Compound	Symmetry	Functional	λ<sub>ep</sub> (minority spin)	Minority-spin transport electron-phonon coupling constant
CaRhO3	Cmcm	PBEsol	0.67	0.67
intermetallic Sc<sub>6</sub>InSn	P4/mmm, tetragonal	PBEsol	0.21	0.24